Calculated properties

VFeIrNi in Pmmm, +1% biaxial strain in the (001) plane, other dimensions held by optB86b-vdW (remark: doubtful) → total magnetic moment per atom 0.4 μ_B/atom
Sc$_{2}$Se$_{2}$S in #160 by rev-vdW-DF2 → lowest zone-centre optic mode frequency (negative when imaginary) 73.18 cm^-1